DFT results

Compound	Space group	Case	Theory	Remark	Result
Ir grown on Ir(111) by thermal ALD from alternating exposures to (MeCp)Ir(cod) and O3	-	doses: 10 Pa for 2 s then 100 Pa for 10 s, with 5 s purges, cod: 1,5-cyclooctadiene	a mean-field microkinetic model on r²SCAN+rVV10//rev-vdW-DF2 (worse than guessing on published processes)	this model missed its lab check; the model has no sink for the precursor's carbon, so any that stays limits growth; saturation is unsure, as dense layers rebuild the surface; self-limited growth	net growth per cycle of iridium at a deposition temperature of 400 °C 1.3 atoms/nm²
amorphous In-Ga-Zn-O (In:Ga:Zn = 5:1:6)	-	O atom (bonded to 2 In and 2 Zn; 3.01 Å from the defect) at an O vacancy holding two H (charge 0; as two H on metals; the missing O was bonded to 1 In, 1 Ga and 1 Zn; nearest metals Zn at 1.9 Å, Ga at 1.9 Å, In at 2.3 Å, Zn at 3.4 Å and Zn at 3.5 Å)	HSE06 on r²SCAN geometries	such values missed their lab check; a learned potential made the glass	¹⁷O NMR quadrupolar coupling parameter C_Q 3.25 MHz
bare W(110)	-	reaction C4H9* + H2O → C4H10 + OH* at a full inhibitor layer of butanethiol (bound by BuSH → C4H9* + S* + ½ H2; 2.7 per nm²), 1.48 nm² cell, gas at 10 Pa	transition-state theory on r²SCAN+rVV10	this method missed its lab check on layers' densities and losses; includes a rearrangement of the surface	Arrhenius activation energy of the reaction from the adsorbed state at 250 °C 0.86 eV; log10 of the forward prefactor in s⁻¹ at 250 °C, with the adsorbed state as the initial state 12.8; log10[k(250 °C)/s⁻¹] for the adsorbed precursor state reacting 4.5
S occupying Si sites at the coincidence-lattice interface of tetragonal WSi2(110) against Ta-terminated TaN(0001) (WC structure)	-	interfacial solute density of one atom per 0.71 nm², 4:9 surface cells in coincidence at 0.2°, TaN side strained by 3.1% and 2.3%	RPBE	not checked against measurements; an idealized interface, with no sites tried inside the TaN	energy of the solute at its most stable segregation site minus that on a substitutional site in bulk WSi2 -1.18 eV
clean Si(001)-(2×1) with a top layer of Ge	-	reaction Ge2H6(g) → GeH3* + GeH3* (dissociative adsorption; the two halves go to facing atoms of two dimer rows) at whichever two nearby dimer atoms give the lowest path (bare Ge and bare Ge), lateral cell area of 2.36 nm²	HSE06-D3(BJ)//r²SCAN+rVV10	r2SCAN+rVV10 missed its lab check on barriers	activation barrier relative to the adsorbed state 0.61 eV; TS energy vs. separated reactants -0.20 eV; E_a,rev 1.45 eV; max(E_j − E_i) over all states i and later states j of the reaction path 0.61 eV
amorphous InGaZnO4 cooled from the melt at 3 K/ps	-	H atom (of a hydroxyl; nearest O at 0.988 and 1.87 Å; its O has Zn at 1.99 Å (which has 4 O), Zn at 2.07 Å (4 O), Zn at 2.08 Å (5 O)) at interstitial H (charge -1; as a hydroxyl; nearest metals Zn at 2.3 Å, Zn at 2.6 Å, Zn at 2.6 Å, In at 2.7 Å and Zn at 2.9 Å)	r2SCAN meta-GGA	such values missed their lab check, which had only other elements; a learned potential made the glass; metals trap two of the electrons, and in HSE06 such forms are almost never as stable as charge +1; includes a lasting rearrangement of the glass	²H quadrupole coupling constant C_Q 0.228 MHz; asymmetry η_Q of the quadrupole coupling tensor 0.07
BaIr2B2	I4/mmm	r2SCAN structure	LAK + Boltzmann transport with a constant mean free path	the same calculation in r2SCAN missed its lab check	ordinary low-field Hall coefficient R_H for B ∥ a at 295 K (negative for electrons) -9.63 ×10⁻¹⁰ m³/C; ordinary weak-field Hall coefficient at 295 K with the field along the c axis (negative for electron-like carriers) 12.7 ×10⁻¹⁰ m³/C; ordinary Hall coefficient R_0 in the weak-field limit at 295 K, averaged over directions (negative for electron-like carriers) -2.19 ×10⁻¹⁰ m³/C
dissociative electron attachment to gas-phase WO2Cl2 yielding Cl⁻ and WO2Cl	-	-	CCSD(T)//ωB97X-D3(BJ)	not checked against measurements; some of this molecule's thresholds have a large triples correction	thermodynamic threshold (T = 0 K) 1.04 eV
Al(C2H5)2Cl(a) → Al(C2H5)2(a) + Cl(a) on IrAl(110)-Al/Ir	-	-	RPBE//rev-vdW-DF2	-	intrinsic activation energy of the surface step, from the adsorbed reactant 0.32 eV; transition-state energy relative to the gas-phase reactant -0.45 eV
N2* → 2 N* on B-precovered Mo(110) (23.2 B/nm²)	-	lateral cell area: 1.12 nm²	RPBE//rev-vdW-DF2	-	E_a of the reverse step, with the products adsorbed apart as the reference 2.30 eV; transition-state energy relative to the gas-phase reactant 0.85 eV; ΔΔE_TS (covered − clean, each vs. gas phase) 1.04 eV
polar orthorhombic (Pca21) Hf0.5Zr0.5O2 with Al on 6.25% of the cation sites, Y on 6.25% of the cation sites and compensating vacancies on 3.12% of the O sites	-	stress-free, one quasi-random Hf14Zr14Al2Y2O62 cell, single domain, axis 1 the long one and 3 along the polarization as counted from fluorite	r2SCAN meta-GGA	not checked against measurements	thin-film piezoelectric coefficient d33,f along c, substrate-clamped -4.32 pm/V
an isolated pair of neutral Rb and Hg atoms	-	lowest electronic state found	scalar-relativistic r²SCAN	-	energy of the HOMO with the atoms 1.4 Å apart -2.52 eV; energy of the HOMO with the atoms 1.5 Å apart -2.44 eV; energy of the HOMO with the atoms 1.6 Å apart -2.34 eV; energy of the HOMO with the atoms 1.8 Å apart -2.14 eV; energy of the HOMO with the atoms 2 Å apart -1.97 eV; energy of the HOMO with the atoms 2.2 Å apart -1.84 eV
4H-SiC	#186	Co_Si, h configuration on the Si sublattice, M(q = -1) = 4 μ_B, M(q = -2) = 3 μ_B	DD-r²SCAN	the spin is unsure	(-1/-2) level relative to the valence band maximum 2.03 eV; (-1/-2) level's depth below the conduction band minimum 1.48 eV
methylated amorphous SiO2 with 2.8 × 10¹⁴ Si-CH3/cm² and 1.4 × 10¹⁴ OH/cm² (SiOCH model)	-	reaction [C5H15N2Si]* + Ru(tmm)(CO)3 → [C5H15N2Si]Ru(tmm)(CO)2* + CO (Ru(tmm)(CO)3 = tricarbonyl(trimethylenemethane)ruthenium) at a full inhibitor layer of tris(dimethylamino)(methyl)silane (bound by SiMe(NMe2)3 + H* → SiC5H15N2* + C2H7N; 0.7 per nm²), 1.45 nm² surface unit cell, gas-phase pressure of 10 Pa	transition-state theory on HSE06-D3(BJ)//r²SCAN+rVV10	not checked against measurements; an unconfirmed saddle; one patch of a glass that a learned potential made; the slab may have a lower form; with estimated vibrations	log10[k(250 °C)/s⁻¹] for the adsorbed precursor state reacting -7.3
clean Si(100)-p(2×2) with buckled dimers	-	C atom (bonded to 3 F and C; one of 2 alike) of intact adsorbed hexafluoroacetylacetone (enol), adsorbate coverage of 0.85 per nm²	r²SCAN ΔSCF on r²SCAN+rVV10 geometries	its lab check passed, but had no case like this; less sure, as electrons probably drifted into a level that the hole pulls down	BE(C 1s) relative to E_vac of the surface prior to adsorption (single-line experimental calibration) 297.21 eV
amorphous In-Ga-Zn-O (In:Ga:Zn = 1:1:4)	-	Zn atom (neighbours O at 1.96, 1.97, 1.99 and 2.06 Å; nearest metal Zn at 3.03 Å; 4.07 Å from the defect) at an O vacancy (charge +1; the missing O was bonded to 1 In, 1 Ga and 1 Zn; nearest metals In at 1.9 Å, Zn at 2.2 Å, Ga at 2.8 Å, Zn at 3.1 Å and Zn at 3.3 Å)	r2SCAN meta-GGA	a learned potential made the glass; it may ionize in a larger cell; this form is never the stable one in HSE06	s-projected atomic spin population (PAW sphere) 0.005 electrons; p contribution to the atom's net spin in its projector augmented-wave (PAW) sphere 0.002 electrons; d-orbital spin population in the atom's PAW sphere -0.001 electrons
amorphous In-Ga-Zn oxide (In:Ga:Zn = 2:1:1)	-	O atom (bonded to 3 In; 3.07 Å from the defect) at an O vacancy holding two H (charge 0; as two H on metals; the missing O was bonded to 4 In; nearest metals In at 1.9 Å, In at 2.4 Å, In at 2.6 Å, In at 3.5 Å and In at 3.6 Å)	HSE06 on r²SCAN geometries	such values missed their lab check; a learned potential made the glass; includes a lasting rearrangement of the glass	¹⁷O NMR quadrupolar coupling parameter C_Q 4.62 MHz
unsupported (110) thin film of fluorite-structured CeO2 (Fm-3m) with 8 cation layers	-	1 O replaced by 2 Cl apiece on each surface per 42 Å² cell	r²SCAN+rVV10	not checked against measurements; the k-mesh can miss a band edge	ionization energy averaged over both surfaces 8.16 eV; electron affinity χ (two-surface average) 6.45 eV; computed E_gap (counting any surface states) 1.71 eV
Al6 cluster on Ta(110)	-	unreacted with the surface	RPBE	the same calculation in r2SCAN+rVV10 missed its lab check	energy of the heaped or upright form less the flat-lying form 0.21 eV
process e⁻ + NbO(NH2)2 → NbO(NH2) + NH2⁻ (dissociative attachment, gas phase)	-	-	ωB97M-V//ωB97X-D3(BJ)	not checked against measurements	thermodynamic threshold (T = 0 K) 3.86 eV
wurtzite AlN co-doped with Zn (25% of cation sites) and Zr (25% of cation sites)	-	zero external stress, single Al24Zn12Zr12N48 SQS cell, lowest-lying free (unconstrained) switching path found, 48-f.u. cell	r2SCAN meta-GGA	not checked against measurements	ferroelectric switching barrier 57.4 meV per formula unit
HfSiO4	I41/amd	Y on Si's site	DD-RSH-CAM	this method missed its lab check on levels	zero-phonon line for electron capture in charge state 0 6.20 eV; relaxation energy for electron capture in charge state 0 1.80 eV; mean phonon energy ħω for electron capture at q = 0 87 meV; classical barrier for electron capture by multiphonon emission at a center of charge 0 2.67 eV; PL band maximum ħω_max for radiative capture of a CBM electron in charge state 0 4.39 eV; luminescence band width at room temperature for capture of an electron by the defect with charge 0 0.97 eV
alpha-SnO	-	Y_Sn-H_i complex, charge state 0, C_4v symmetry	RPBE at r²SCAN's lattice	-	bond length r(H–Y) in the defect centre 2.064 Å
the reaction CNH* → NH* + C* on Si-terminated TiSi(210) (axes b < c < a)	-	-	harmonic transition-state theory on RPBE//rev-vdW-DF2	-	log10(k_1/s⁻¹), forward step, T = 200 °C -0.1; log10(k_1/s⁻¹), forward step, T = 300 °C 2.2; log10(k_1/s⁻¹), forward step, T = 400 °C 3.9
S substituting for Al at the coincidence interface of Al3Sc(111) with two sheets of graphene	-	solute coverage of one atom per 0.87 nm², surface unit cells matched 3:16, relative rotation 30°, 1.8% and 1.8% strain on graphene	rev-vdW-DF2	the same calculation in r2SCAN missed its lab check; an idealized interface, with no sites tried inside the graphene	Δ(2γ_int) per solute atom in the Rice-Wang model, solute on the Al3Sc fracture surface (negative = embrittling) 0.01 eV
t-phase ZrO2 (P42/nmc) with 12.5% La (cation-site basis) and 3.12% compensating O vacancies (O-site basis)	-	0% biaxial strain relative to the polar phase's (111) plane, lowest-energy orientation for this phase, one Zr28La4O62 SQS cell	r²SCAN+rVV10	the tetragonal cell is distorted, and is tetragonal only on average	density (ρ) 6.105 g/cm^3; effective polar phonon frequency 221 cm^-1
TiCp(NMe2)3 adsorbed on bare Cu(111)	-	intact molecule, surface coverage 0.67 nm^-2	r²SCAN+rVV10	-	deformation energy of the substrate 0.01 eV; deformation energy of the adsorbate 0.14 eV; adsorbate-slab interaction energy, excluding deformation energies -1.34 eV; non-local dispersion part of the adsorption energy -0.83 eV
MoSi2-type Zr2Pd	-	at the r2SCAN equilibrium geometry	LAK + Boltzmann transport with a constant mean free path	not checked against measurements	three-axis average of the transverse orbital MR at a field-mean free path product of 100 T nm 0.61 %; three-axis average of the transverse orbital MR at a field-mean free path product of 1000 T nm 23 %; orbital contribution to the longitudinal magnetoresistance at Bλ = 100 T nm, averaged over x, y and z 0.31 %; orbital contribution to the longitudinal magnetoresistance at Bλ = 1000 T nm, averaged over x, y and z 12 %
gas-phase dissociative electron attachment e⁻ + SnMe2(SiH3) → SnMe(SiH3)⁻ + CH3	-	-	PBE0-D3(BJ)//ωB97X-D3(BJ)	not checked against measurements	thermodynamic threshold (T = 0 K) 0.42 eV
amorphous HfO2 surface bearing 6.7 OH groups per nm²	-	inhibitor layer of 1,2-ethanedithiol (bound by ethanedithiol + OH* → C2H5S2* + H2O), slab cell with a surface area of 1.19 nm²	HSE06-D3(BJ)//r²SCAN+rVV10	r2SCAN+rVV10 missed its lab check on layers' densities and losses; one patch of a glass that a learned potential made; the full layer is unfavourable at 200 °C and 100 Pa	reaction energy per additional molecule on increasing the coverage from 2.5 to 3.3 nm⁻² -0.06 eV; reaction energy per additional molecule on increasing the coverage from 3.3 to 4.2 nm⁻² 0.44 eV
cubic BAs	#216	In_B, atoms exchanged with reservoirs of the pure elements	HSE06 hybrid DFT	not checked against measurements	formation energy with the Fermi level at midgap 3.04 eV; ground-state defect charge for E_F − E_V = E_g/2 0.00 e; formation energy at the VBM for charge state 0 3.04 eV
zinc-blende BN	-	Mg_B, charge state -1, free-carrier scattering neglected	r²SCAN + T-matrix and Boltzmann transport	this method missed its lab check on dopants that give free carriers; the defect's scattering is probably a little low	300 K lattice thermal conductivity at a defect density of 1E17 cm-3 812 W/mK; lattice component of the thermal conductivity at room temperature with 1 × 10¹⁸ defects per cm³ 790 W/mK; κ_ph (T = 300 K, n_def = 1 × 10¹⁹ cm⁻³) 665 W/mK; lattice thermal conductivity at room temperature for a defect concentration of 1 × 10²⁰ cm⁻³ 385 W/mK; lattice thermal conductivity at room temperature for a defect concentration of 1 × 10²¹ cm⁻³ 155 W/mK